Computed values

Gd2Ir2O7 [Fd-3m], neutral Ir vacancy, 44-atom cell, from the pure elements; r²SCAN; defect formation enthalpy ΔHf: 4.0 eV
Sc2Rh4Cu2B [I4/mmm], Al substituting for B, 1 in 4; SevenNet-l3i5 (machine-learned potential); ΔE_sub: 0.6 eV
Al4Au3MgSr2 [P-4m2], neutral Al vacancy defect (site 2 of 3), 30-atom cell, from the pure elements; PET-OMAD-S (machine-learned potential); defect formation enthalpy ΔHf: 1.7 eV
GaAs, Cu-on-Ga substitution, 1 in 16; r²SCAN; unit-cell edge length a: 5.651 Å; ⟨dNN⟩ (dopant site, 4-fold coordination): 2.363 Å; change in average atomic volume: -0.823 %
SnSr2Ge2 [P4/mbm]; BEEF-vdW; density of states within about 0.4 eV of the Fermi energy: 0.468 states/eV per atom
Y2MgTe4 (110) [C2/m], 12.2 Å film; optB86b-vdW; computed band gap Eg: 1.3 eV
V2Ag3LiK2O8 [P-4]; TASK (remark: doubtful); harmonic mean of the directional hole effective masses: 1.972 m₀
RbIO3 [Pmn2_1], F-on-O substitution (2-fold site), 1 in 24; SevenNet-0+D3(BJ) (machine-learned potential); ΔE_sub: -1.3 eV
NaBGeO4 (100) [I-4], 4.8 Å film; PBEsol; electron affinity: 1.6 eV
Pd3Se [Cmcm]; HISS; density of states within about 0.4 eV of the Fermi energy: 0.242 states/eV per atom
Al5PdCo4 (110) [P4/mmm], 7.9 Å film; MACE-MPA-0 (machine-learned potential); surface energy: 1.8 J/m²
YScCSe [R3m], (11-20) surface, 8.9 Å film; r²SCAN+rVV10; surface energy: 1.6 J/m²
Ni4Ti2Hf2Si3Ge [Cm]; HSE06; computed band gap Eg: 0.9 eV
AuPt4Cu4 [Imm2]; r²SCAN; crystallographic density Dx: 16.17 g/cm^3; avg. NN distance rNN: 2.622 Å; unit-cell edge length a: 2.746 Å; length of lattice vector b: 11.26 Å; length of lattice vector c: 8.181 Å; Pt–neighbour distance averaged over the 12 closest atoms: 2.715 Å
Ga3InN2As2 [Pm], neutral In on the As site (next to 3 Ga and 1 In), 32-atom cell, from the pure elements; LDA (remark: doubtful: it includes the strain energy of another functional's geometry); defect formation enthalpy ΔHf: 1.8 eV
Zn2Ag8Sc [C2/m]; r²SCAN; unit-cell edge length a: 14.60 Å; length of lattice vector b: 4.007 Å; length of lattice vector c: 6.726 Å; crystallographic density Dx: 9.249 g/cm^3; avg. NN distance rNN: 2.769 Å; angle between the a and c axes of the conventional cell: 108.6 °